First-principles data

gaseous hexane, C atom (bonded to 3 H and C; one of 2 alike), gas phase, single molecule
functional: HSE06 ΔSCF on r2SCAN+rVV10 geometries
vacuum-referenced C 1s core-level binding energy calibrated against one experimental peak: 290.44 eV
carbon 1s core-electron binding energy shift (ΔCEBE) from C bonded to 4 H in gaseous CH4: -0.40 eV

(101) surface of α-cristobalite SiO2 with a single-silanol density of 4.9 nm⁻², C atom (in C3H10N, which has no bond to the surface; bonded to 3 H and N) of reacted HNEtMe (turned into C3H10N (with H from the slab, with no bond to the surface)), adsorption density 0.61 nm⁻²
functional: HSE06 ΔSCF on r2SCAN+rVV10 geometries
remark: its lab check passed, but had no case like this; other products may be lower
C 1s XPS binding energy referred to the vacuum level of the surface before adsorption and calibrated to a single measured peak: 292.49 eV

β-Si3N4(0001) (6.0 NH2/nm², 6.0 NH/nm²), C atom (in C5H7O2, which has no bond to the surface; bonded to O and 2 C; one of 2 alike) of reacted acetylacetone (enol) (split into C5H7O2 (with no bond to the surface) and H (on N)), adsorption density 0.67 nm⁻²
functional: PBEsol ΔSCF on r2SCAN+rVV10 geometries
remark: its lab check passed, but had no case like this; other products may be lower
C 1s XPS binding energy referred to the vacuum level of the surface before adsorption and calibrated to a single measured peak: 290.45 eV

amorphous HfO2 with 6.7 OH per nm², C atom (bonded to 3 H and C; one of 4 alike) of intact adsorbed Si(OEt)4, coverage 0.84 per nm²
functional: PBEsol ΔSCF on r2SCAN+rVV10 geometries
remark: its lab check passed, but had no case like this; one small patch, and a learned potential made the glass; a bond of the surface opens
C 1s XPS binding energy referred to the vacuum level of the surface before adsorption and calibrated to a single measured peak: 289.64 eV

bare Mo(110), C atom (bonded to 2 O, and to 2 Mo of the surface) of intact adsorbed CO2, coverage 0.89 per nm²
functional: RPBE ΔSCF on r2SCAN+rVV10 geometries
remark: at best metastable, as a reacted form is lower
carbon 1s electron binding energy below the Fermi level after calibration against a single experimental peak: 285.55 eV

Ir(111)-(2×2) with 0.25 ML of O in fcc sites, C atom (bonded to 2 H and 2 C; one of 2 alike) of intact adsorbed BuSH, adsorption density 0.98 nm⁻²
functional: r2SCAN ΔSCF on r2SCAN+rVV10 geometries
remark: its lab check passed, but had no case like this; the hole is probably overscreened in this small cell
carbon 1s electron binding energy below the Fermi level after calibration against a single experimental peak: 284.38 eV

clean NiAl(110) slab, C atom (in CH3; bonded to 3 H, and to Al and 2 Ni of the surface) of reacted ZnMe2 (split into CH3Zn (on Al and Ni) and CH3 (on Al and Ni)), adsorption density 1.08 nm⁻²
functional: r2SCAN ΔSCF on r2SCAN+rVV10 geometries
remark: its lab check passed, but had no case like this; other products may be lower
carbon 1s electron binding energy below the Fermi level after calibration against a single experimental peak: 284.03 eV

F/a-Al2O3 at 7.2 F atoms nm⁻², C atom (bonded to H and 2 C; one of 3 alike) of intact adsorbed pyridine, adsorption density 0.90 nm⁻²
functional: PBEsol ΔSCF on r2SCAN+rVV10 geometries
remark: its lab check passed, but had no case like this; one small patch, and a learned potential made the glass; the surface is metastable, as it has a lower form
C 1s XPS binding energy referred to the vacuum level of the surface before adsorption and calibrated to a single measured peak: 292.08 eV

clean RuAl(110) slab, C atom (in C5MoO5; bonded to O and Mo, and to 2 Ru and Al of the surface) of reacted Mo(CO)6 (split into C5MoO5 (on Al and Ru) and CO (on Al and Ru)), adsorption density 1.00 nm⁻²
functional: RPBE ΔSCF on r2SCAN+rVV10 geometries
remark: its lab check passed, but had no case like this; other products may be lower
carbon 1s electron binding energy below the Fermi level after calibration against a single experimental peak: 285.02 eV

clean W(110), C atom (in C5MoO5; bonded to O and Mo; one of 3 alike) of reacted Mo(CO)6 (split into C5MoO5 (on W) and CO (on W)), adsorption density 0.88 nm⁻²
functional: r2SCAN ΔSCF on r2SCAN+rVV10 geometries
remark: its lab check passed, but had no case like this; other products may be lower
carbon 1s electron binding energy below the Fermi level after calibration against a single experimental peak: 285.87 eV

clean AlN(10-10) slab, C atom (in C4H12NSi; bonded to 3 H and N; one of 2 alike) of reacted SiMe3(NMe2) (split into C4H12NSi (on Al and N) and CH3 (on Al)), adsorption density 1.08 nm⁻²
functional: PBEsol ΔSCF on r2SCAN+rVV10 geometries
remark: its lab check passed, but had no case like this; other products may be lower
C 1s XPS binding energy referred to the vacuum level of the surface before adsorption and calibrated to a single measured peak: 291.08 eV

dimerized Si(100) (2×1) with a monolayer of Cl, one on each dimer atom, C atom (in C2H5; bonded to 3 H and C) of reacted AlEt3 (split into C4H10AlCl (with Cl from the slab, with no bond to the surface) and C2H5 (on Si)), adsorption density 0.85 nm⁻²
functional: HSE06 ΔSCF on r2SCAN+rVV10 geometries
remark: its lab check passed, but had no case like this; other products may be lower
C 1s XPS binding energy referred to the vacuum level of the surface before adsorption and calibrated to a single measured peak: 289.53 eV